{"compound": "the reaction Al(CH3)3* → Al(CH3)2* + CH3* on Ru(10-15) precovered with 5.9 Al per nm²", "system": "1.35 nm² cell", "method": "harmonic transition-state theory on RPBE//rev-vdW-DF2", "remark": "an adsorbed state may be short-lived; it may split as it lands; no saddle, as the path falls straight to the products; may be too fast, as any rise to the separated fragments isn't counted; further bonds break past the saddle", "log10 of the forward rate constant in s⁻¹ (200 °C)": 12.8, "log10 of the forward rate constant in s⁻¹ (300 °C)": 12.9, "log10 of the forward rate constant in s⁻¹ (400 °C)": 12.9}
{"compound": "amorphous Ga-Zn oxide (Ga:Zn = 2:1)", "system": "Ga atom (bonded to 4 O; 3.51 Å from the defect) at an O vacancy holding two H (charge 0; as two H on metals; the missing O was bonded to 2 Ga and 2 Zn; nearest metals Zn at 1.7 Å, Ga at 2.0 Å, Ga at 2.2 Å, Zn at 2.4 Å and Zn at 3.5 Å)", "method": "LAK on r²SCAN geometries", "remark": "such values missed their lab check; a learned potential made the glass", "quadrupole coupling C_Q of ⁷¹Ga [MHz]": -12.0}
{"compound": "amorphous Ga-Zn mixed oxide with a molar Ga-to-Zn ratio of 5:1", "system": "O atom (neighbours Ga at 1.84 Å (which has 4 O), Ga at 1.89 Å (4 O), Ga at 1.96 Å (4 O); 1.68 Å from the defect) at an O vacancy holding two H (charge 0; as two H on metals; the missing O was bonded to 3 Ga; nearest metals Ga at 1.7 Å, Ga at 1.9 Å, Ga at 2.0 Å, Ga at 3.2 Å and Zn at 3.2 Å)", "method": "r²SCAN ΔSCF", "remark": "not checked against measurements; a learned potential made the glass; includes a lasting rearrangement of the glass", "core-level O 1s binding-energy shift (relative to its element's mean in the defect-free film) [eV]": 1.02}
{"compound": "GaP:Ge (F-43m, [Ge] = 1.5×10²¹ cm⁻³, 6.25% of the P sublattice)", "system": "periodic array of neutral dopants, at the undoped r2SCAN lattice, no spin-orbit coupling", "method": "TASK on r²SCAN geometries", "remark": "not checked against measurements", "Fermi level below the valence band edge (undoped host with as many holes in jellium) [eV]": 0.353}
{"compound": "gaseous CaH2", "system": "name: calcium dihydride", "method": "binary-encounter-Bethe (BEB) theory on G0W0 levels//ωB97X-D3(BJ)", "remark": "not checked against measurements", "total electron-impact ionization cross section at 70 eV [Å²]": 5.48, "total electron-impact ionization cross section at 100 eV [Å²]": 4.74, "total electron-impact ionization cross section at 200 eV [Å²]": 3.19, "total electron-impact ionization cross section at 500 eV [Å²]": 1.66, "total electron-impact ionization cross section at 1000 eV [Å²]": 0.956}
{"compound": "gaseous Ga(vinyl)2", "system": "name: divinylgallium", "method": "G0W0@ωB97X-D3(BJ)//ωB97X-D3(BJ)", "remark": "not checked against measurements", "binding energy of occupied level 13 (counted from the highest, with levels of like energy grouped) [eV]": 24.0, "binding energy of occupied level 14 (counted from the highest, with levels of like energy grouped) [eV]": 24.1, "binding energy of occupied level 15 (counted from the highest, with levels of like energy grouped) [eV]": 25.6, "binding energy of occupied level 16 (counted from the highest, with levels of like energy grouped) [eV]": 25.8}
{"compound": "tetragonal niobium arsenide", "space_group": "I4₁md", "system": "freestanding 1.13 nm thick membrane with (112) surface orientation, made, 10 atomic layers, unlike faces with the top one Nb-terminated, with 3.2 Cl atoms/nm² adsorbed in an ordered layer on the top face", "method": "r2SCAN", "remark": "magnetic here, unlike the bulk, perhaps spuriously; functionals differ widely on its moments", "density of states at the Fermi level (per atom of the conductor) [states/(eV atom)]": 0.138}
{"compound": "(101) α-cristobalite SiO₂ bearing 4.9 NH₂ groups per nm²", "system": "etch step (*O)3Si(NH2) + HF(g) + HF(g) → (*O)2SiF(NH2) + *OH + HF(g) (HF breaking the Si-O back bond, with a second HF as the proton's relay), 1.63 nm² cell", "method": "HSE06-D3(BJ)//r²SCAN+rVV10 with a CCSD(T) cluster correction", "remark": "not checked against measurements; a better way to the gas may need less; the surface is metastable, as it has a lower form", "desorption energy of the gaseous product [eV]": 0.56}
{"compound": "germanium", "system": "Tiᵢ center, at the measured lattice, charge +1, spin 3/2, about Td symmetry, nucleus: Ge with 4 Ge at 2.43 to 2.45 Å, 5.0 Å from the atom with the most spin, mean of 4 alike", "method": "PBEsol on HSE06 geometries", "remark": "the isotropic part lacks core polarization", "isotropic ⁷³Ge hyperfine coupling a [MHz]": -6.73, "axial ⁷³Ge hyperfine coupling b (A∥ = a + 2b) [MHz]": 0.00}
{"compound": "cubic zirconium nitride", "space_group": "Fm3̄m", "system": "under a constant hydrostatic pressure of 4 GPa, in tension along [111], other stresses relaxed, stress and strain counted from the hydrostatic state", "method": "PBEsol", "true tensile stress (at 1% tensile strain) [GPa]": 3.29, "true tensile stress (at 2.5% tensile strain) [GPa]": 8.26, "true tensile stress (at 5% tensile strain) [GPa]": 16.5, "true tensile stress (at 7.5% tensile strain) [GPa]": 24.8, "true tensile stress (at 10% tensile strain) [GPa]": 33.0, "true tensile stress (at 12.5% tensile strain) [GPa]": 41.1}
{"compound": "sinoite (disilicon dinitride oxide)", "system": "(O_N + Al_Si) complex, charge +1, spin 1/2, about C1 symmetry, nucleus: O with 2 Si at 1.73 Å and 1 Al at 1.85 Å, part of the defect, 2.89 Å from the atom with the most spin", "method": "r²SCAN on HSE06 geometries", "quadrupole coupling eQVzz/h of ¹⁷O [MHz]": 5.02, "net spin on the atom (in its Voronoi cell) [electrons]": -0.002}
{"compound": "amorphous In-Zn mixed oxide with a molar In-to-Zn ratio of 2:1", "system": "O atom (bonded to 3 In and 1 Zn; 3.10 Å from the defect) at an O vacancy (charge 0; the missing O was bonded to 2 In and 1 Zn; nearest metals In at 1.5 Å, In at 1.9 Å, Zn at 2.1 Å, Zn at 3.6 Å and In at 3.6 Å)", "method": "HSE06 on r²SCAN geometries", "remark": "such values missed their lab check; a learned potential made the glass; includes a lasting rearrangement of the glass", "quadrupole coupling C_Q of ¹⁷O [MHz]": 2.80}